Computed values

formula & symmetry & system & theory & remark & result \\
\hline
In4Al3N7 & I-4m2 & Pb substituting for In (site 1 of 2), 25% Pb & HSE06 & - & calculated maximum bandgap in the neighbourhood of the Fermi energy 0.458 eV; calculated electronic gap between occupied and empty levels 0.000 eV \\
indium aluminum nitride In$_{3}$AlN$_{4}$ & Pc, No. 7 & carbon substitutional on nitrogen (C$_{\mathrm{N}}$) (site 4 of 4), 1 in 16 & HSE06 & doubtful & calculated maximum bandgap in the neighbourhood of the Fermi energy 0.652 eV \\
HgZn3S3Te & Cm & neutral S vacancy (site 3 of 3), 32-atom cell & r2SCAN & - & mean radial shift ⟨Δr⟩ of the defect's first neighbours (negative if inward) -0.135 Å; maximum host-atom displacement Δr$_{max}$ 1.252 Å \\
zirconium titanium telluride ZrTiTe$_{4}$ & P2/m, No. 10 & scandium substitutional on titanium (Sc$_{\mathrm{Ti}}$), 1 in 4 & r2SCAN+D3(BJ) & - & substitution energy E$_{sub}$ -1.16 eV \\
W-Fe-Ni compound WFe$_{2}$Ni & I$\bar{4}$m2, No. 119 & (100) surface plane, 7.2 Å film & optB86b-vdW & - & D(E) averaged from about 0.2 eV below to about 0.2 eV above E$_{F}$ 1.160 states/eV per atom; spin polarization near E$_{F}$ -29.29 %; maximum site-projected spin moment 2.632 μ_B \\
rock-salt InP & Fm-3m & - & WC & - & D(E) averaged from about 0.4 eV below to about 0.4 eV above E$_{F}$ 0.483 states/eV per atom \\
Ag-In-Sn compound Ag$_{3}$In$_{5}$Sn & Cm, No. 8 & neutral silver monovacancy (V$_{\mathrm{Ag}}$) (next to 2 Ag, 6 In and 2 Sn), 27-atom cell & HSE06 & - & D(E) averaged from about 0.4 eV below to about 0.4 eV above E$_{F}$ 0.360 states/eV per atom \\
Sr$_{3}$SbBr$_{3}$ & Pm$\bar{3}$m, No. 221 & bismuth substitutional on antimony (Bi$_{\mathrm{Sb}}$), 1 in 4 & r2SCAN & - & substitution energy E$_{sub}$ 0.47 eV \\
InAl$_{7}$As$_{7}$Sb & Cm, No. 8 & - & RS-DDH & - & calculated maximum bandgap in the neighbourhood of the Fermi energy 1.777 eV; calculated electronic gap between occupied and empty levels 1.777 eV \\
TiO & P-62m & Li substituting for Ti (3-fold site), 1 in 18 & PBEsol & - & substitution energy E$_{sub}$ 1.36 eV \\
Ru-Cu-Al compound RuCu$_{2}$Al$_{6}$ & P$\bar{3}$m1, No. 164 & (11$\bar{2}$0) surface plane, 8.1 Å film & HSE06 & - & D(E) averaged from about 0.2 eV below to about 0.2 eV above E$_{F}$ 0.346 states/eV per atom \\
Fe-Co compound Fe$_{4}$Co$_{5}$ & I4/mmm, No. 139 & - & LDA & doubtful: it includes the strain energy of another functional's geometry & ΔH$_{f}$ 0.09 eV atom⁻¹ \\
hafnium titanium platinum selenide HfTiPt$_{2}$Se$_{8}$ & C2, No. 5 & neutral titanium antisite on the platinum site (Ti$_{\mathrm{Pt}}$) (site 1 of 2), 36-atom cell, from the pure elements & rVV10 & doubtful: it relaxed to a cell whose proportions differ from the given one's by over 8% & formation energy E$_{f}$ -2.29 eV \\
Hf-Nb-Mo compound HfNb$_{2}$Mo$_{8}$ & C2/m, No. 12 & (110) surface plane, 9.3 Å film & vdW-DF3-opt1 & - & D(E) averaged from about 0.2 eV below to about 0.2 eV above E$_{F}$ 0.995 states/eV per atom \\
Rh-Pt-Ga compound Rh$_{3}$PtGa$_{2}$ & P2/m, No. 10 & neutral oxygen at an interstitial site (O$_{\mathrm{i}}$), 24-atom cell & HSE06 & - & D(E) averaged from about 0.4 eV below to about 0.4 eV above E$_{F}$ 0.467 states/eV per atom \\
InGa$_{2}$PAs$_{2}$ & Cm, No. 8 & neutral phosphorus antisite on the arsenic site (P$_{\mathrm{As}}$) (next to 3 Ga and 1 In), 36-atom cell, from the pure elements & HSE06 & doubtful: it includes the strain energy of another functional's geometry & formation energy E$_{f}$ -0.02 eV \\
magnesium mercury selenide MgHg$_{4}$Se$_{5}$ & I$\bar{4}$m2, No. 119 & (100) surface plane, 8.7 Å film & N12-SX & - & E$_{vac}$ − E$_{VBM}$ 5.74 eV \\
Cr-Pt-Ni compound CrPt$_{2}$Ni & P4/mmm, No. 123 & tungsten substitutional on chromium (W$_{\mathrm{Cr}}$), 25% W & HSE06 & - & D(E) averaged from about 0.4 eV below to about 0.4 eV above E$_{F}$ 0.336 states/eV per atom; spin polarization near E$_{F}$ 29.49 %; net magnetic moment of the simulation cell (spin only) 14.92 μ_B; maximum site-projected spin moment 3.732 μ_B \\
(11$\bar{2}$0)-oriented Ga$_{3}$AlPAs$_{3}$ surface & P3m1, No. 156 & 7.9 Å film & HSE06 & - & surface formation energy 0.63 J/m² \\
(10$\bar{1}$1)-oriented yttrium disilicide surface & P6/mmm, No. 191 & 10.4 Å film & r2SCAN & - & avg. NN distance r$_{NN}$ 2.546 Å; separation of the film's two opposite outermost atomic planes 8.858 Å; separation of the closest pair of atoms 2.336 Å \\
tungsten molybdenum aluminum nitride WMo$_{2}$AlN$_{4}$ & P3m1, No. 156 & - & MACE-MPA-0 (machine-learned potential) & - & ΔH$_{f}$ -0.45 eV atom⁻¹ \\
potassium sodium iodide K$_{3}$Na$_{2}$I$_{5}$ & Immm, No. 71 & (010) surface plane, 10.3 Å film & PET-OMAD-S (machine-learned potential) & - & surface formation energy 0.08 J/m² \\
Zr-Ti-Pd compound ZrTiPd$_{2}$ & P4/mmm, No. 123 & (110) surface plane, 8.7 Å film & HSEsol & - & D(E) averaged from about 0.2 eV below to about 0.2 eV above E$_{F}$ 0.780 states/eV per atom \\
Co4Ga3Ge & R3 & - & PBEsol & - & D(E) averaged from about 0.4 eV below to about 0.4 eV above E$_{F}$ 0.887 states/eV per atom; spin polarization near E$_{F}$ -23.83 %; maximum site-projected spin moment 0.549 μ_B \\
Ba7LaBi2Se4 & Pm & close pair & PBEsol & - & D(E) averaged from about 0.4 eV below to about 0.4 eV above E$_{F}$ 0.724 states/eV per atom; pair interaction energy (negative = attractive) -0.103 eV \\
Ca-La-Pt-Sn compound CaLaPt$_{4}$Sn$_{2}$ & P$\bar{6}$m2, No. 187 & indium substitutional on tin (In$_{\mathrm{Sn}}$), 1 in 8 & optB86b-vdW & - & D(E) averaged from about 0.4 eV below to about 0.4 eV above E$_{F}$ 0.499 states/eV per atom \\
Ba-Pd-Zn compound BaPdZn$_{2}$ & R3m, No. 160 & - & PBEsol & - & D(E) averaged from about 0.4 eV below to about 0.4 eV above E$_{F}$ 0.532 states/eV per atom \\
Zr-V-Al compound Zr$_{2}$V$_{3}$Al & R$\bar{3}$m, No. 166 & neutral vanadium monovacancy (v$_{\mathrm{V}}$), 24-atom cell & PBEsol & - & D(E) averaged from about 0.4 eV below to about 0.4 eV above E$_{F}$ 1.353 states/eV per atom \\
Ti-Pd-Au compound Ti$_{6}$PdAu & Pm$\bar{3}$, No. 200 & neutral titanium monovacancy (V$_{\mathrm{Ti}}$), 32-atom cell, from the pure elements & HSE06 & doubtful: it includes the strain energy of another functional's geometry & formation energy E$_{f}$ 2.59 eV \\
calcium manganese rhodium phosphide CaMnRhP$_{2}$ & I$\bar{4}$m2, No. 119 & (100) surface plane, 3.9 Å film & PET-OMat-S (machine-learned potential) & - & surface formation energy 1.31 J/m² \\
CaAg2GeS4 & I222 & (100) surface, 6.8 Å film & PBEsol & - & E$_{vac}$ − E$_{CBM}$ 4.29 eV \\
strontium iridium nitride Sr$_{3}$IrN$_{3}$ & P6$_{3}$/m, No. 176 & (0001) surface plane, 5.2 Å film & SG4 & - & D(E) averaged from about 0.2 eV below to about 0.2 eV above E$_{F}$ 0.980 states/eV per atom \\